Simulation summary

- Li2Ir2Zn3Ga (space group Pn-3m, #224): r2SCAN bulk modulus 136 GPa
- NaBa12Ag6 (space group Im-3, #204), (111)-oriented surface: r2SCAN surface energy 0.4 J/m²